Calculated properties

imidazole adsorbed on α-cristobalite SiO2(101) with 4.9 single silanols per nm², coverage 0.61 per nm², intact by r2SCAN+rVV10 -> minimum H-bond length, surface O-H···N (H···acceptor distance) 1.59 angstrom, largest change in C-N bond length on adsorption -0.015 angstrom, largest change in N-H bond length on adsorption 0.011 angstrom
1,4-di-tert-butyl-1,4-diazabutadiene adsorbed on hydroxylated α-Al2O3(0001), with 15.3 bridging OH per nm², coverage 0.73 per nm², intact by r2SCAN+rVV10 -> minimum H-bond length, surface O-H···N (H···acceptor distance) 2.39 angstrom, largest change in C-N bond length on adsorption 0.011 angstrom